First-principles data

According to HSE06 on r²SCAN geometries, an In atom (bonded to 5 O; 2.57 Å from the defect) at interstitial H (charge -1; as a hydroxyl; nearest metals Zn at 2.6 Å, Zn at 2.6 Å, In at 2.6 Å, In at 2.6 Å and Ga at 2.7 Å) in In-Ga-Zn oxide (amorphous, 5:1:3 metal atomic ratio) (remark: such values missed their lab check, which had only other elements; a learned potential made the glass; metals trap two of the electrons, and in HSE06 such forms are almost never as stable as charge +1; includes a lasting rearrangement of the glass; the sign means little, as η is near 1) has a ¹¹⁵In C_Q of 182 MHz.
At the HSE06 on r²SCAN geometries level, an In atom (bonded to 5 O; 3.53 Å from the defect) at interstitial H (charge -1; as H on metal; nearest metals In at 1.8 Å, In at 1.9 Å, Zn at 2.2 Å, Zn at 3.5 Å and In at 3.5 Å) in amorphous In-Zn mixed oxide with a molar In-to-Zn ratio of 5:1 (remark: such values missed their lab check, which had only other elements; a learned potential made the glass; usually not the lowest form at this charge; the sign means little, as η is near 1) shows a ¹¹⁵In C_Q of -128 MHz.
According to r²SCAN, an In atom (bonded to 5 O; 2.64 Å from the defect) at interstitial H (charge +1; as a hydroxyl; nearest metals In at 2.5 Å, In at 2.6 Å, In at 2.7 Å, In at 2.7 Å and Ga at 3.2 Å) in amorphous In-Ga mixed oxide with a molar In-to-Ga ratio of 2:1 (remark: such values missed their lab check, which had only other elements; a learned potential made the glass) has a ¹¹⁵In C_Q of 128 MHz and a quadrupolar asymmetry of 0.80.
At the HSE06 on r²SCAN geometries level, an In atom (bonded to 6 O; 4.00 Å from the defect) at an O vacancy holding one H (charge +1; as H on metal; the missing O was bonded to 1 In and 2 Ga; nearest metals Ga at 2.0 Å, In at 2.1 Å, Ga at 3.0 Å, Ga at 3.1 Å and Ga at 3.6 Å) in amorphous In-Ga mixed oxide with a molar In-to-Ga ratio of 1:5 (remark: such values missed their lab check, which had only other elements; a learned potential made the glass) shows a ¹¹⁵In C_Q of 198 MHz.
At the LAK on r²SCAN geometries level, an In atom (bonded to 6 O; 3.62 Å from the defect) at interstitial H (charge +1; as a hydroxyl; nearest metals In at 2.7 Å, In at 2.7 Å, In at 2.9 Å, Zn at 3.1 Å and In at 3.1 Å) in amorphous In-Ga-Zn oxide (In:Ga:Zn = 10:1:1) (remark: such values missed their lab check, which had only other elements; a learned potential made the glass) shows a ¹¹⁵In C_Q of 128 MHz.
At the r²SCAN level, an In atom (bonded to 5 O; 3.72 Å from the defect) at an O vacancy with one H 2.3 Å away (charge -1; as H on metal; the missing O was bonded to 1 In and 2 Ga; the metals nearest to the vacant site are Ga at 1.5 Å, Zn at 1.6 Å, Zn at 2.3 Å, Ga at 2.5 Å and Ga at 3.0 Å) in amorphous InGaZnO4 (remark: such values missed their lab check, which had only other elements; a learned potential made the glass; metals trap two of the electrons, and in HSE06 such forms are almost never as stable as charge +1) shows a ¹¹⁵In C_Q of 278 MHz and a quadrupolar asymmetry of 0.87.
At the LAK on r²SCAN geometries level, an In atom (neighbours O at 2.07, 2.07, 2.12 and 2.17 Å; H at 1.88 Å; nearest metal In at 3.14 Å; 1.88 Å from the defect) at an O vacancy holding one H (charge +1; as H on metal; the missing O was bonded to 3 In; nearest metals In at 2.1 Å, In at 2.2 Å, In at 2.5 Å, Zn at 3.1 Å and Zn at 3.1 Å) in amorphous In-Zn oxide (In:Zn = 2:1) (remark: such values missed their lab check, which had only other elements; a learned potential made the glass) shows a ¹¹⁵In C_Q of 163 MHz and a quadrupolar asymmetry of 0.18.
At the LAK on r²SCAN geometries level, an In atom (bonded to 5 O; 3.76 Å from the defect) at an O vacancy holding one H (charge -1; as H on metal; the missing O was bonded to 3 In and 1 Ga; nearest metals Ga at 1.8 Å, In at 2.2 Å, In at 2.4 Å, In at 2.7 Å and Ga at 2.8 Å) in amorphous In-Ga mixed oxide with a molar In-to-Ga ratio of 1:2 (remark: such values missed their lab check, which had only other elements; a learned potential made the glass; metals trap two of the electrons, and in HSE06 such forms are almost never as stable as charge +1; includes a lasting rearrangement of the glass) shows a ¹¹⁵In C_Q of -229 MHz.
At the r²SCAN level, an In atom (bonded to 5 O at 2.02 to 2.55 Å) in In-Ga-Zn oxide (amorphous, 5:1:6 metal atomic ratio) (sample 6, generated by quenching, no defect introduced) (remark: such values missed their lab check, which had only other elements; a learned potential made the glass) shows a ¹¹⁵In C_Q of -415 MHz and a quadrupolar asymmetry of 0.23.
According to LAK on r²SCAN geometries, an In atom (bonded to 6 O; to 5 O without the defect; 3.97 Å from the defect) at an O vacancy (charge 0; the missing O was bonded to 1 In and 2 Ga; nearest metals Ga at 1.5 Å, Ga at 1.7 Å, In at 2.7 Å, Ga at 3.3 Å and Zn at 3.6 Å) in amorphous In-Ga-Zn oxide (In:Ga:Zn = 3:2:1) (remark: such values missed their lab check, which had only other elements; a learned potential made the glass) has a ¹¹⁵In C_Q of 230 MHz.
At the HSE06 on r²SCAN geometries level, an In atom (bonded to 4 O and 1 H; to 5 O without the defect; 1.93 Å from the defect) at an O vacancy with one H 3.7 Å away (charge -1; as H on metal; the missing O was bonded to 2 In and 1 Ga; the metals nearest to the vacant site are In at 2.0 Å, In at 2.0 Å, In at 3.4 Å, In at 3.4 Å and In at 3.5 Å) in amorphous In-Ga mixed oxide with a molar In-to-Ga ratio of 3:1 (remark: such values missed their lab check, which had only other elements; a learned potential made the glass; metals trap two of the electrons, and in HSE06 such forms are almost never as stable as charge +1) shows a ¹¹⁵In C_Q of -118 MHz.
According to r²SCAN, an In atom (bonded to 6 O at 2.07 to 2.45 Å) in amorphous In-Ga oxide (In:Ga = 1:1) (defect-free, quenched sample 7) (remark: such values missed their lab check, which had only other elements; a learned potential made the glass) has a ¹¹⁵In C_Q of 209 MHz and a quadrupolar asymmetry of 0.64.
According to r²SCAN, an In atom (bonded to 6 O at 2.09 to 2.50 Å) in In-Ga-Zn oxide (amorphous, 3:1:1 metal atomic ratio) (sample 8, generated by quenching, no defect introduced) (remark: such values missed their lab check, which had only other elements; a learned potential made the glass) has a ¹¹⁵In C_Q of -239 MHz and a quadrupolar asymmetry of 0.77.
According to r²SCAN, an In atom (bonded to 5 O; 2.81 Å from the defect) at interstitial H (charge -1; as a hydroxyl; nearest metals Zn at 2.3 Å, In at 2.5 Å, Zn at 2.6 Å, In at 2.8 Å and In at 2.8 Å) in In-Ga-Zn oxide (amorphous, 2:1:3 metal atomic ratio) (remark: such values missed their lab check, which had only other elements; a learned potential made the glass; it may ionize in a larger cell; metals trap two of the electrons, and in HSE06 such forms are almost never as stable as charge +1) has a ¹¹⁵In C_Q of -183 MHz and a quadrupolar asymmetry of 0.64.
According to LAK on r²SCAN geometries, an In atom (with a share of the trapped electrons; neighbours O at 2.07, 2.15 and 2.27 Å; nearest metal In at 2.75 Å; 3.99 Å from the defect) at interstitial H (charge -1; as a hydroxyl; nearest metals In at 2.6 Å, In at 2.7 Å, In at 2.7 Å, In at 2.9 Å and In at 2.9 Å) in amorphous In2O3 (remark: such values missed their lab check, which had only other elements; a learned potential made the glass; metals trap two of the electrons, and in HSE06 such forms are almost never as stable as charge +1; includes a lasting rearrangement of the glass) has a ¹¹⁵In C_Q of 335 MHz and a quadrupolar asymmetry of 0.49.
According to HSE06 on r²SCAN geometries, an In atom (bonded to 4 O; to 5 O without the defect; 2.33 Å from the defect) at an O vacancy (charge +2; the missing O was bonded to 2 In and 2 Zn; nearest metals In at 2.2 Å, Zn at 2.2 Å, In at 2.3 Å, Zn at 2.8 Å and Zn at 3.4 Å) in amorphous In-Zn mixed oxide with a molar In-to-Zn ratio of 1:2 (remark: such values missed their lab check, which had only other elements; a learned potential made the glass) has a ¹¹⁵In C_Q of -278 MHz.